DFT results

formula & case & functional & remark & result \\
\hline
splitting of chemisorbed AlHCl2 into adsorbed AlCl2 and a hydrogen adatom on Al-terminated Al3Ti(110) & - & harmonic transition-state theory on RPBE//rev-vdW-DF2 & - & log10 k_fwd (s⁻¹) at 200 °C 9.9; log10 k_fwd (s⁻¹) at 300 °C 10.6; log10 k_fwd (s⁻¹) at 400 °C 11.1; log10 of the reverse rate coefficient in s⁻¹ per surface site at 300 °C, for unit coverages of the reacting species 10.6; log₁₀ of the surface reaction probability per collision from the gas phase at 300 °C 0.0 \\
Al(CH3)Br(ads) → AlBr(ads) + CH3(ads) on Mo(321) & - & harmonic transition-state theory on rev-vdW-DF2 & this method missed its lab check on barriers; further bonds break past the saddle & log10 k_fwd (s⁻¹) at 200 °C 12.2; log10 k_fwd (s⁻¹) at 300 °C 12.3; log10 k_fwd (s⁻¹) at 400 °C 12.4; log10 of the reverse rate coefficient in s⁻¹ per surface site at 300 °C, for unit coverages of the reacting species 4.3 \\
H-transfer step from adsorbed C2H2 to the Ir(211) surface, C2H2* → CHC* + H* & - & harmonic transition-state theory on optB88-vdW//rev-vdW-DF2 & the same calculation in rev-vdW-DF2 missed its lab check on barriers & log10 k_fwd (s⁻¹) at 200 °C 8.5; log10 k_fwd (s⁻¹) at 300 °C 9.4; log10 k_fwd (s⁻¹) at 400 °C 10.0; log10 of the reverse rate coefficient in s⁻¹ per surface site at 300 °C, for unit coverages of the reacting species 5.5; log₁₀ of the surface reaction probability per collision from the gas phase at 300 °C 0.0 \\
the reaction AlH2(hfac)* → AlH(hfac)* + H* on Rh(111) & hfac: hexafluoroacetylacetonate & harmonic transition-state theory on optB88-vdW//rev-vdW-DF2 & the same calculation in rev-vdW-DF2 missed its lab check on barriers; the barrier may be too low, as DFT didn't follow the whole path & log10 k_fwd (s⁻¹) at 200 °C 12.6; log10 k_fwd (s⁻¹) at 300 °C 12.7; log10 k_fwd (s⁻¹) at 400 °C 12.7; log10 of the reverse rate coefficient in s⁻¹ per surface site at 300 °C, for unit coverages of the reacting species 6.0; log₁₀ of the surface reaction probability per collision from the gas phase at 300 °C 0.0 \\
reaction ScCp2Cl* + Al(N(CH3)2)2* → ScCp2* + Al(N(CH3)2)2Cl* on Al/Sc-terminated Al3Sc(111) & - & harmonic transition-state theory on rev-vdW-DF2 & this method missed its lab check on barriers & log10 of the forward rate coefficient in s⁻¹ per surface site at 200 °C, for unit coverages of the reactants 6.5; log10 of the forward rate coefficient in s⁻¹ per surface site at 300 °C, for unit coverages of the reactants 7.4; log10 of the forward rate coefficient in s⁻¹ per surface site at 400 °C, for unit coverages of the reactants 8.0; log10 of the reverse rate coefficient in s⁻¹ per surface site at 300 °C, for unit coverages of the reacting species 8.6 \\
the reaction Al(CH3O)(CH3)2* → Al(CH3)2* + CH3O* on Al-terminated Al3Ta(110) & - & harmonic transition-state theory on optB88-vdW//rev-vdW-DF2 & the same calculation in rev-vdW-DF2 missed its lab check on barriers & log10 k_fwd (s⁻¹) at 200 °C 4.2; log10 k_fwd (s⁻¹) at 300 °C 5.7; log10 k_fwd (s⁻¹) at 400 °C 6.7; log10 of the reverse rate coefficient in s⁻¹ per surface site at 300 °C, for unit coverages of the reacting species 9.9; log₁₀ of the surface reaction probability per collision from the gas phase at 300 °C 0.0 \\
the reaction Ru(acac)* + O* → Ru(CH3C(O)CHC(CH2)O)* + OH* on Ru(10-11) & acac: acetylacetonate & harmonic transition-state theory on rev-vdW-DF2 & this method missed its lab check on barriers; close to its periodic image, so may depend on the cell's size; the barrier may be too low, as DFT didn't follow the whole path & log10 of the forward rate coefficient in s⁻¹ per surface site at 200 °C, for unit coverages of the reactants 1.5; log10 of the forward rate coefficient in s⁻¹ per surface site at 300 °C, for unit coverages of the reactants 3.5; log10 of the forward rate coefficient in s⁻¹ per surface site at 400 °C, for unit coverages of the reactants 4.8 \\
the reaction AlH2(CH3CH(CH3)O)* → AlH2* + CH3CH(CH3)O* on Al-terminated γ-TiAl(110) & - & harmonic transition-state theory on r²SCAN+rVV10//rev-vdW-DF2 & the same calculation in rev-vdW-DF2 missed its lab check on barriers; the slab's lower magnetic state isn't used & log10 k_fwd (s⁻¹) at 200 °C 6.3; log10 k_fwd (s⁻¹) at 300 °C 7.4; log10 k_fwd (s⁻¹) at 400 °C 8.2; log10 of the reverse rate coefficient in s⁻¹ per surface site at 300 °C, for unit coverages of the reacting species 10.1; log₁₀ of the surface reaction probability per collision from the gas phase at 300 °C 0.0 \\
*MoO2Br2 + *H → *MoO2Br + *HBr on MoSi2(10-11) (hexagonal, Si-terminated) & - & harmonic transition-state theory on optB88-vdW//rev-vdW-DF2 & the same calculation in rev-vdW-DF2 missed its lab check on barriers & log10 of the forward rate coefficient in s⁻¹ per surface site at 200 °C, for unit coverages of the reactants -1.8; log10 of the forward rate coefficient in s⁻¹ per surface site at 300 °C, for unit coverages of the reactants 0.9; log10 of the forward rate coefficient in s⁻¹ per surface site at 400 °C, for unit coverages of the reactants 2.8; log10 of the reverse rate coefficient in s⁻¹ per surface site at 300 °C, for unit coverages of the reacting species 8.7 \\
reaction Co(tmeda)Cl2* + Si* → Co(tmeda)Cl* + SiCl* on Co/Si-terminated CoSi(100) precovered with 14.1 Si per nm² & 1.56 nm² cell, tmeda: tetramethylethylenediamine & harmonic transition-state theory on r²SCAN+rVV10//rev-vdW-DF2 & the same calculation in rev-vdW-DF2 missed its lab check on clean surfaces' barriers; the surface itself rearranges; an adsorbed state may be short-lived; the energy of spin polarization is rev-vdW-DF2's; the slab's lower magnetic state isn't used; may be too fast, as any rise to the separated fragments isn't counted & log10 of the forward rate coefficient in s⁻¹ per surface site at 200 °C, for unit coverages of the reactants 5.9; log10 of the forward rate coefficient in s⁻¹ per surface site at 300 °C, for unit coverages of the reactants 7.3; log10 of the forward rate coefficient in s⁻¹ per surface site at 400 °C, for unit coverages of the reactants 8.2 \\
SiI2CH3* → CH3* + SiI2* on Si-terminated C54-TiSi2(111) & - & harmonic transition-state theory on r²SCAN+rVV10//rev-vdW-DF2 & the same calculation in rev-vdW-DF2 missed its lab check on barriers & log10 k_fwd (s⁻¹) at 200 °C 2.2; log10 k_fwd (s⁻¹) at 300 °C 4.0; log10 k_fwd (s⁻¹) at 400 °C 5.3; log10 of the reverse rate coefficient in s⁻¹ per surface site at 300 °C, for unit coverages of the reacting species 6.5 \\
surface reaction MoO(NH2)Cl3(ads) → MoO(NH2)Cl2(ads) + Cl(ads) on the Mo/N-terminated (001) plane of β-Mo2N & - & harmonic transition-state theory on RPBE//rev-vdW-DF2 & - & log10 k_fwd (s⁻¹) at 200 °C 11.4; log10 k_fwd (s⁻¹) at 300 °C 11.7; log10 k_fwd (s⁻¹) at 400 °C 11.9; log10 of the reverse rate coefficient in s⁻¹ per surface site at 300 °C, for unit coverages of the reacting species 6.0 \\
reaction between adsorbed Al(CH3CH(CH2)CH3)3Cl and adsorbed Ir(CO)3 that produces adsorbed Al(CH3CH(CH2)CH3)2Cl and adsorbed Ir(CH3CH(CH2)CH3)(CO)3 on IrAl(110) terminated by aluminum and iridium & - & harmonic transition-state theory on optB88-vdW//rev-vdW-DF2 & the same calculation in rev-vdW-DF2 missed its lab check on barriers; a bond is so stretched that an adsorbate may be little more than its pieces; the barrier may be far too high, as the path may not begin at the reactant's lowest pose; the path may not begin at the reactant's pose & log10 of the forward rate coefficient in s⁻¹ per surface site at 200 °C, for unit coverages of the reactants -1.5; log10 of the forward rate coefficient in s⁻¹ per surface site at 300 °C, for unit coverages of the reactants 0.8; log10 of the forward rate coefficient in s⁻¹ per surface site at 400 °C, for unit coverages of the reactants 2.4 \\
the reaction Ta(NH3)F* → Ta(NH2)(HF)* on N-terminated ε-TaN(10-11) & - & harmonic transition-state theory on r²SCAN+rVV10//rev-vdW-DF2 & the same calculation in rev-vdW-DF2 missed its lab check on barriers & log10 k_fwd (s⁻¹) at 200 °C -8.1; log10 k_fwd (s⁻¹) at 300 °C -4.2; log10 k_fwd (s⁻¹) at 400 °C -1.5; log10 of the reverse rate coefficient in s⁻¹ at 300 °C 9.2 \\
the reaction CHNH2* → NH2* + CH* on Pt(111) & - & harmonic transition-state theory on rev-vdW-DF2 & this method missed its lab check on barriers & log10 k_fwd (s⁻¹) at 200 °C 1.0; log10 k_fwd (s⁻¹) at 300 °C 3.3; log10 k_fwd (s⁻¹) at 400 °C 4.9; log10 of the reverse rate coefficient in s⁻¹ per surface site at 300 °C, for unit coverages of the reacting species 2.0 \\
H-transfer step from adsorbed CH2C(CH2)NH2 to the Cu(111) surface, CH2C(CH2)NH2* → CH2C(CH2)NH* + H* & - & harmonic transition-state theory on rev-vdW-DF2 & this method missed its lab check on barriers & log10 k_fwd (s⁻¹) at 200 °C 0.1; log10 k_fwd (s⁻¹) at 300 °C 2.3; log10 k_fwd (s⁻¹) at 400 °C 4.0; log10 of the reverse rate coefficient in s⁻¹ per surface site at 300 °C, for unit coverages of the reacting species 6.6 \\
CH2CHCH* → CHCHCH* + H* on N/Ti-terminated TiN(100) & - & harmonic transition-state theory on rev-vdW-DF2 & this method missed its lab check on barriers & log10 k_fwd (s⁻¹) at 200 °C -1.5; log10 k_fwd (s⁻¹) at 300 °C 0.8; log10 k_fwd (s⁻¹) at 400 °C 2.3; log10 of the reverse rate coefficient in s⁻¹ per surface site at 300 °C, for unit coverages of the reacting species 9.2 \\
Co(CH2CHCH2)* + O* -> Co* + CH2CHCH2O* on cobalt(0001) & - & harmonic transition-state theory on r²SCAN+rVV10//rev-vdW-DF2 & the same calculation in rev-vdW-DF2 missed its lab check on barriers; the saddle is only one stage's, and another may be higher; DFT didn't follow the whole path & log10 of the forward rate coefficient in s⁻¹ per surface site at 200 °C, for unit coverages of the reactants -4.6; log10 of the forward rate coefficient in s⁻¹ per surface site at 300 °C, for unit coverages of the reactants -1.5; log10 of the forward rate coefficient in s⁻¹ per surface site at 400 °C, for unit coverages of the reactants 0.7; log10 of the reverse rate coefficient in s⁻¹ per surface site at 300 °C, for unit coverages of the reacting species 3.8 \\
reaction P2* → 2 P* on Ru/Si-terminated CsCl-type RuSi(110) & - & harmonic transition-state theory on rev-vdW-DF2 & this method missed its lab check on barriers & log10 k_fwd (s⁻¹) at 200 °C 8.0; log10 k_fwd (s⁻¹) at 300 °C 8.8; log10 k_fwd (s⁻¹) at 400 °C 9.4; log10 of the reverse rate coefficient in s⁻¹ per surface site at 300 °C, for unit coverages of the reacting species 9.4 \\
CH2CCH* → CHCCH* + H* on Ni/Si-terminated NiSi(111) & - & harmonic transition-state theory on optB88-vdW//rev-vdW-DF2 & the same calculation in rev-vdW-DF2 missed its lab check on barriers & log10 k_fwd (s⁻¹) at 200 °C 0.8; log10 k_fwd (s⁻¹) at 300 °C 2.9; log10 k_fwd (s⁻¹) at 400 °C 4.4; log10 of the reverse rate coefficient in s⁻¹ per surface site at 300 °C, for unit coverages of the reacting species 1.5 \\
the reaction HfHCl* → HfH* + Cl* on Hf/N-terminated HfN(100) & - & harmonic transition-state theory on rev-vdW-DF2 & this method missed its lab check on barriers; the program warned about an electronic state & log10 k_fwd (s⁻¹) at 200 °C 0.8; log10 k_fwd (s⁻¹) at 300 °C 2.8; log10 k_fwd (s⁻¹) at 400 °C 4.3; log10 of the reverse rate coefficient in s⁻¹ per surface site at 300 °C, for unit coverages of the reacting species 10.5 \\
CH2CC* → CHCC* + H* step on the Si-terminated IrSi(011) slab (axes b < a < c) & - & harmonic transition-state theory on r²SCAN+rVV10//rev-vdW-DF2 & the same calculation in rev-vdW-DF2 missed its lab check on barriers & log10 k_fwd (s⁻¹) at 200 °C 0.0; log10 k_fwd (s⁻¹) at 300 °C 2.3; log10 k_fwd (s⁻¹) at 400 °C 3.9; log10 of the reverse rate coefficient in s⁻¹ per surface site at 300 °C, for unit coverages of the reacting species 4.0 \\
the reaction Co(CH3CH(CH2)CH3)Cl* → CoCl* + CH3CH(CH2)CH3* on Al/Co-terminated CoAl(110) & - & harmonic transition-state theory on optB88-vdW//rev-vdW-DF2 & the same calculation in rev-vdW-DF2 missed its lab check on barriers; the program warned about an electronic state & log10 k_fwd (s⁻¹) at 200 °C 11.9; log10 k_fwd (s⁻¹) at 300 °C 12.3; log10 k_fwd (s⁻¹) at 400 °C 12.5; log10 of the reverse rate coefficient in s⁻¹ per surface site at 300 °C, for unit coverages of the reacting species 7.7 \\
the reaction Ni(tmeda)Cl2* + Al(CH3)3* → Ni(tmeda)Cl* + Al(CH3)3Cl* on Al/Ni-terminated NiAl(110) & tmeda: tetramethylethylenediamine & harmonic transition-state theory on optB88-vdW//rev-vdW-DF2 & the same calculation in rev-vdW-DF2 missed its lab check on barriers; close to its periodic image, so may depend on the cell's size; the path may rise further; only an estimate, as no saddle converged; further bonds break past the saddle & log10 of the forward rate coefficient in s⁻¹ per surface site at 200 °C, for unit coverages of the reactants 8.9; log10 of the forward rate coefficient in s⁻¹ per surface site at 300 °C, for unit coverages of the reactants 9.4; log10 of the forward rate coefficient in s⁻¹ per surface site at 400 °C, for unit coverages of the reactants 9.7; log10 of the reverse rate coefficient in s⁻¹ per surface site at 300 °C, for unit coverages of the reacting species 3.2 \\